- triclinic Cd₅Zn₂STe₆ in P1, #1: DD-RSH-CAM calculated widest DOS gap near the Fermi level E_F 1.676 eV, calculated occupied-unoccupied gap 1.676 eV
- tetragonal Li₂Cu₂TiS₄ in I4̄2m, #121, (001)-oriented surface, 22.5 Å film: MACE-MPA-0 (machine-learned potential) surface energy 0.4 J/m²